Mn$_{2}$NiO$_{6}$ [P$\bar{3}$1m] by DFT-PBE => theoretical density 3.79 g/cc, energy relative to the most stable decomposition products 31 meV atom⁻¹, cohesive energy 4.80 eV atom⁻¹
IrU$_{5}$Sb$_{3}$ [P6$_{3}$/mcm] by DFT-PBE => highest magnetic moment on any atom 2.46 μ_B, μ_0M_s 0.72 T, magnitude of the spin polarisation P at the Fermi energy 65 %, energy of the lowest non-ferromagnetic order relative to the ferromagnetic state 32 meV per magnetic atom
NbVB [Fmmm] by DFT-PBE => theoretical density 6.99 g/cc, cohesive energy 6.63 eV atom⁻¹, density of states at the Fermi level 0.72 per eV per atom
CsTaI6 [P-31c] by r²SCAN+rVV10 => magnetic moment per atom 0.00 μB per atom
strontium diiodide (SrI$_{2}$) [Pnma] by DFT-r2SCAN => bulk elastic modulus 16 GPa
FeI2 [P-3m1], double counting: following, kelvin: 600 by PBEsol+DMFT at 600 K => share of the density of states projected onto magnetic ions at the poorer edge of that gap 86 %
AlH$_{3}$TeO$_{6}$ [P1] by r²SCAN+rVV10 => theoretical density 4.04 g/cc, energy relative to the most stable decomposition products 50 meV atom⁻¹, cohesive energy 4.34 eV atom⁻¹
AuAgTl$_{2}$Te$_{4}$ [I$\bar{4}$2m] by HSEsol => calculated smallest direct gap 0.72 eV, theoretical density 8.44 g/cc, energy relative to the most stable decomposition products 138 meV atom⁻¹
CsAuBr3 perovskite [I4/mmm] by PBE0 => magnetic moment per atom 0.00 μB per atom
Cd$_{3}$LiCsO$_{4}$ [Pm] by DFT-r2SCAN => theoretical density 6.20 g/cc, energy relative to the most stable decomposition products 32 meV atom⁻¹, cohesive energy 3.22 eV atom⁻¹
AlBe$_{2}$RbF$_{8}$ [P$\bar{3}$] by r²SCAN0 => calculated smallest direct gap 11.01 eV, theoretical density 2.95 g/cc, energy relative to the most stable decomposition products -2 meV atom⁻¹
silver hexathiohypodiphosphate (Ag$_{2}$PS$_{3}$) [P$\bar{1}$] by DFT-HSE06 => calculated band gap E$_{g}$ 2.86 eV